First-principles data

r2SCAN on r2SCAN+rVV10 geometries gives intact adsorbed Hf(MeCp)2Me(OMe) on α-cristobalite SiO2(101) with 4.9 single silanols per nm² (coverage 0.61 per nm²) a vacuum-level shift upon adsorption (vs. the adsorbate-free surface) of -0.46 eV.

r2SCAN+rVV10 predicts that 2-dimethylaminoethanol adsorbed on bare Cu(111) (non-dissociative adsorption, θ = 1.14 nm⁻²) has a shortest interfacial N-Cu bond, adsorbate N to substrate Cu of 2.22 Å, a largest C-N bond length change, adsorbed minus free molecule of 0.023 Å and a largest C-H bond length change, adsorbed minus free molecule of 0.015 Å.